formula & symmetry & functional & result \\
\hline
SrPdO2 & Cmcm & r2SCAN meta-GGA & mean Bader basin volume (Sr) 17.6 Å³; mean Bader basin volume (Pd) 17.7 Å³; mean Bader basin volume (O) 14.0 Å³ \\
hexagonal Eu7Au3 & P63mc & r2SCAN meta-GGA & mean Bader basin volume (Eu) 29.5 Å³; mean Bader basin volume (Au) 41.0 Å³ \\
BeIn2Br4 & P21/m & r2SCAN+rVV10 & mean Bader basin volume (Be) 2.1 Å³; mean Bader basin volume (In) 30.3 Å³; mean Bader basin volume (Br) 36.0 Å³ \\
rhombohedral In3(BF4)2 & R-3m & r2SCAN meta-GGA & mean Bader basin volume (In) 30.1 Å³; mean Bader basin volume (B) 1.0 Å³; mean Bader basin volume (F) 15.4 Å³ \\
Na3Fe2PdO6 & C2/m & r2SCAN+U & mean Bader basin volume (Na) 7.6 Å³; mean Bader basin volume (Fe) 7.8 Å³; mean Bader basin volume (Pd) 12.9 Å³; mean Bader basin volume (O) 13.2 Å³ \\
tetragonal NiPtAl2 & P4/mmm & r2SCAN meta-GGA & mean Bader basin volume (Ni) 17.6 Å³; mean Bader basin volume (Pt) 23.5 Å³; mean Bader basin volume (Al) 5.6 Å³ \\
Ta2GaC & R3m & r2SCAN meta-GGA & mean Bader basin volume (Ta) 13.9 Å³; mean Bader basin volume (Ga) 18.1 Å³; mean Bader basin volume (C) 10.7 Å³ \\
orthorhombic Gd4Zn5Ge6 & Cmc21 & r2SCAN meta-GGA & mean Bader basin volume (Gd) 18.2 Å³; mean Bader basin volume (Zn) 16.0 Å³; mean Bader basin volume (Ge) 25.1 Å³ \\
orthorhombic Sc3IrGa5 & Amm2 & r2SCAN meta-GGA & mean Bader basin volume (Sc) 11.8 Å³; mean Bader basin volume (Ir) 23.9 Å³; mean Bader basin volume (Ga) 19.5 Å³ \\
orthorhombic RbAu2PS4 & I222 & r2SCAN+rVV10 & mean Bader basin volume (Rb) 27.7 Å³; mean Bader basin volume (Au) 27.2 Å³; mean Bader basin volume (P) 10.9 Å³; mean Bader basin volume (S) 26.8 Å³ \\
Zr3Sn & Cmcm & r2SCAN meta-GGA & mean Bader basin volume (Zr) 19.7 Å³; mean Bader basin volume (Sn) 30.2 Å³ \\
tetragonal Ba2Pt4AgBi3 & P-4m2 & r2SCAN+rVV10 & mean Bader basin volume (Ba) 26.0 Å³; mean Bader basin volume (Pt) 26.1 Å³; mean Bader basin volume (Ag) 20.3 Å³; mean Bader basin volume (Bi) 24.6 Å³ \\
monoclinic K2TlCaCl6 & P21/c & r2SCAN+rVV10 & mean Bader basin volume (K) 21.2 Å³; mean Bader basin volume (Tl) 23.0 Å³; mean Bader basin volume (Ca) 13.0 Å³; mean Bader basin volume (Cl) 34.5 Å³ \\
Y2Sc3Pd2 & C2/m & r2SCAN meta-GGA & mean Bader basin volume (Y) 21.5 Å³; mean Bader basin volume (Sc) 17.7 Å³; mean Bader basin volume (Pd) 34.9 Å³ \\
rhombohedral Ta12W & R-3m & r2SCAN meta-GGA & mean Bader basin volume (Ta) 18.2 Å³; mean Bader basin volume (W) 21.5 Å³ \\
tetragonal CaNi4As2 & P42/mnm & r2SCAN meta-GGA & mean Bader basin volume (Ca) 12.0 Å³; mean Bader basin volume (Ni) 12.3 Å³; mean Bader basin volume (As) 18.2 Å³ \\
tetragonal V2CrIr9 & P4/mmm & r2SCAN meta-GGA & mean Bader basin volume (V) 8.4 Å³; mean Bader basin volume (Cr) 8.8 Å³; mean Bader basin volume (Ir) 15.6 Å³ \\
hexagonal Zr4SnC2Te & P-6m2 & r2SCAN meta-GGA & mean Bader basin volume (Zr) 14.0 Å³; mean Bader basin volume (Sn) 30.3 Å³; mean Bader basin volume (C) 15.6 Å³; mean Bader basin volume (Te) 28.1 Å³ \\
monoclinic Ba2FeN2 & C2/m & r2SCAN meta-GGA & mean Bader basin volume (Ba) 27.3 Å³; mean Bader basin volume (Fe) 16.5 Å³; mean Bader basin volume (N) 17.4 Å³ \\
Gd3Mg3HgGa2 & P-62m & r2SCAN meta-GGA & mean Bader basin volume (Gd) 21.1 Å³; mean Bader basin volume (Mg) 8.3 Å³; mean Bader basin volume (Hg) 46.8 Å³; mean Bader basin volume (Ga) 38.0 Å³ \\
monoclinic TbZnB5O10 & P21/c & r2SCAN meta-GGA & mean Bader basin volume (Tb) 13.4 Å³; mean Bader basin volume (Zn) 9.3 Å³; mean Bader basin volume (B) 1.3 Å³; mean Bader basin volume (O) 12.3 Å³ \\
monoclinic V7S12 & C2/m & r2SCAN+rVV10 & mean Bader basin volume (V) 9.1 Å³; mean Bader basin volume (S) 21.1 Å³ \\
trigonal Cs3Ge2Cl9 & P3m1 & r2SCAN+rVV10 & mean Bader basin volume (Cs) 36.2 Å³; mean Bader basin volume (Ge) 13.1 Å³; mean Bader basin volume (Cl) 30.5 Å³ \\
orthorhombic SrNiAs2 & Cmcm & r2SCAN meta-GGA & mean Bader basin volume (Sr) 18.1 Å³; mean Bader basin volume (Ni) 13.8 Å³; mean Bader basin volume (As) 24.0 Å³ \\